Calculated properties

crystal; system; theory; remark; result
4H-carborundum; Si antisite on the C site complexed with a Ti atom occupying a Si lattice site (Si_C–Ti_Si), 4H polytype, charge +3, Cs symmetry, local vibrational mode: the highest of 6, in a phonon gap; r2SCAN; the ground state's spin is unsure; "kinetic energy fraction of the mode localized on a C neighbor at 1.93 Å from the defect Si 0.40; fraction of the mode's kinetic energy localized on the defect's Si atom 0.12; fraction of the mode's kinetic energy on a nearby C atom 0.07; kinetic energy fraction of the mode localized on a C neighbor at 1.88 Å from the defect Si 0.04"
zinc-blende indium monophosphide; Be atom occupying an In lattice site complexed with a missing P atom (Be_In–v_P), charge +2, C3v symmetry, local vibrational mode: the highest of 4 found about its light atoms, 2-fold degenerate; r2SCAN; "the defect has a further local mode, which wasn't calculated; further local modes may be missing"; "fraction of the mode's kinetic energy localized on the defect's Be atom 0.82; maximum kinetic energy distribution (KED) fraction among the 3 phosphorus atoms 2.16 Å from the defect's beryllium 0.06; squared amplitude of the normalized mass-weighted eigenvector on a P atom 2.16 Å from the defect Be, 2nd largest of 3 such values 0.06; fraction of the mode's kinetic energy on a P atom 2.16 Å from the defect's Be atom (3rd largest fraction among 3 such atoms) 0.06"